HSE06 hybrid DFT run on B₄CaNb (P6/mmm, #191) finished: density of states within about 0.2 eV of the Fermi level = 0.294 states/eV per atom
DFT (PBEsol) run on thortveitite-type Ge₂O₇Sc₂, cadmium dopant on a scandium site, 1 in every 6 substituted finished: calculated widest gap near the Fermi level = 3.716 eV, calculated gap between filled and empty levels = 0.073 eV
r²SCAN+D3(BJ)-ATM run on Cu₂O₂S₂Sr₂Zn (I4/mmm, #139) finished: volume = 15.5 Å³ per atom
HSEsol run on ordered Sr₀.₅Ca₀.₅TiO₃ (I-42m, #121) finished: calculated band gap = 3.58 eV
r²SCAN+D3(BJ) run on ordered BaSe₀.₂₅Te₀.₇₅ (Cmmm, #65), neutral vacant tellurium site (site 2 of 2), 32 atoms per supercell (remark: doubtful: the moment doesn't fit the electron count, so bands are partly filled on this k-mesh) finished: net spin moment of the cell = 0.817 μB, largest spin moment on one atom = 0.020 μB
DFT (PBEsol) run on CrI₃Rb (P-1, #2) finished: largest spin moment on one atom = 3.723 μB
r2SCAN meta-GGA run on (001) Ge₃Sc surface (Cmcm, #63), thickness t = 9.5 Å finished: density of states within about 0.2 eV of the Fermi level = 0.458 states/eV per atom
r2SCAN meta-GGA run on CrSeI (P21/m), sheet, 1 layer finished: mean electron mass = 0.55 electron masses
r²SCAN+rVV10 run on CN₂Ta₂W (P1, #1), oxygen dopant on a nitrogen site (site 2 of 2), 1 in every 12 substituted (remark: doubtful: it includes the strain energy of another functional's geometry) finished: substitution energy = -0.77 eV
HSE06 hybrid DFT run on N₃WY (Pm, #6), carbon dopant on a nitrogen site (site 2 of 3), 1 in every 21 substituted finished: calculated widest gap near the Fermi level = 1.541 eV, calculated gap between filled and empty levels = 1.541 eV, net spin moment of the cell = 1 μB, largest spin moment on one atom = 0.366 μB
MS2 run on (10-10) Pb₅S₄Se₂Sn surface (P-3m1, #164), thickness t = 7.3 Å finished: electron affinity = 4.09 eV
DFT (PBEsol) run on NiSn₃ (P6₃/m, #176) finished: density of states within about 0.2 eV of the Fermi level = 0.372 states/eV per atom
MACE-MPA-0 (machine-learned potential) run on Sn2Ge6Se7Te (Cm), In substituting for Ge (site 1 of 5), 1 in 12 (remark: doubtful: it includes the strain energy of another functional's geometry) finished: substitution energy = -0.31 eV
HISS run on 1T-PtTe₂ finished: density of states within about 0.4 eV of the Fermi level = 0.269 states/eV per atom
r²SCAN+SOC run on ScAlGe (P4/nmm), neutral Al-on-Ge antisite, 24-atom cell finished: density of states within about 0.4 eV of the Fermi level = 0.467 states/eV per atom
DFT (PBEsol) run on C₂₄Mo₁₃Si₂Ti₁₃ (P1, #1), intermediate pair finished: density of states within about 0.4 eV of the Fermi level = 0.149 states/eV per atom, interaction energy of the pair (negative for attraction) = -0.490 eV
AM05 run on (100) AlSc₂Zn₂ surface (P4/mbm, #127), thickness t = 10.1 Å finished: work function = 2.62 eV
DFT (PBEsol) run on Li₇Mn₅O₁₂ (P2/m, #10), iron dopant on a manganese site (site 1 of 3), 1 in every 10 substituted (remark: doubtful: the run may have ended in a false, metastable or unconverged electronic or spin state) finished: density of states within about 0.4 eV of the Fermi level = 0.267 states/eV per atom, spin polarisation near the Fermi level = -92.11 %, net spin moment of the cell = 27 μB, largest spin moment on one atom = 3.538 μB
r²SCAN+D3(BJ) run on S₃SeVW (P3m1, #156) finished: density of states within about 0.4 eV of the Fermi level = 0.180 states/eV per atom, spin polarisation near the Fermi level = -47.95 %, largest spin moment on one atom = 0.973 μB
DFT-LDA run on ordered HfSiTe₀.₇₅S₀.₂₅ (I4mm, #107) finished: calculated band gap = 0.00 eV
HSE06 hybrid DFT run on ordered In₀.₈Al₀.₂P₀.₂Sb₀.₈ (Cm, #8), neutral aluminum-on-indium antisite (site 4 of 4), 30-atom simulation cell, with respect to the elemental phases (remark: doubtful: it includes the strain energy of another functional's geometry) finished: defect formation energy = -0.14 eV
PBEsol+DMFT run on CrPPt₅ (P4/mmm, #123), neutral chromium-on-platinum antisite (12-fold site), 28 atoms per supercell finished: largest lasting moment of a d shell in the paramagnet = 3.798 μB, largest instantaneous moment of a d shell = 3.977 μB
r2SCAN meta-GGA run on ordered Mg₂.₅Zn₀.₅Ag₂ (P4/mmm, #123) finished: lattice constant a = 3.337 Å, lattice constant c = 16.08 Å, density = 5.735 g/cm³, mean distance to the nearest neighbour = 2.851 Å, shortest distance between two atoms = 2.845 Å
HSE06 hybrid DFT run on Nb₃Ni (Pm-3n, #223), neutral vacant niobium site, 32-atom host supercell, Ni-rich regime (remark: doubtful: it includes the strain energy of another functional's geometry) finished: defect formation energy = 2.51 eV
HSE06 hybrid DFT run on CRhTa₂ (R-3m, #166), neutral vacant carbon site, 28 atoms per supercell finished: density of states within about 0.4 eV of the Fermi level = 0.466 states/eV per atom
DFT (PBEsol) run on Mn₄Sb₃Sn (P-6m2, #187), indium dopant on a tin site, 1 in every 4 substituted finished: lattice constant a = 4.000 Å, lattice constant c = 10.82 Å, mean distance from the doped site to its 6 nearest neighbours = 2.708 Å, change in volume per atom = 0.006 %
HSE06 hybrid DFT run on (11-20) NRhTi₂ surface (R-3m, #166), thickness t = 8.7 Å finished: work function = 3.49 eV
r²SCAN+rVV10 run on Au₅Mg₂Pd₅ (C2/m, #12), neutral vacant gold site (next to 3 Au, 2 Mg and 7 Pd), 36 atoms per supercell finished: density of states within about 0.4 eV of the Fermi level = 0.374 states/eV per atom
HSE06 hybrid DFT run on GeRh₄TiZn₂ (P4/mmm, #123), aluminum dopant on a germanium site, 1 in every 4 substituted finished: substitution energy = -1.47 eV
WC run on Ni3ZnSi2 (P6/mmm), neutral Zn-on-Si antisite, 36-atom cell, from the pure elements (remark: doubtful: it includes the strain energy of another functional's geometry) finished: defect formation energy = 1.18 eV
DFT-LDA run on ScOI (C2/m) (remark: doubtful) finished: mean electron mass = 1.53 electron masses
HSE06 hybrid DFT run on (110) Al₃As₂P surface (Cmc2₁, #36), thickness t = 11.9 Å finished: calculated smallest direct gap = 2.438 eV